Calculations on niobium replacing titanium (NbTi) in TiTaC₂ (space group No. 123) (1 in every 8 substituted) with r2SCAN meta-GGA yield a lattice constant a of 3.126 Å, a cell length c of 4.405 Å, a mean distance between the dopant and its 6 nearest neighbours of 2.238 Å and a change in average atomic volume of 0.586 %.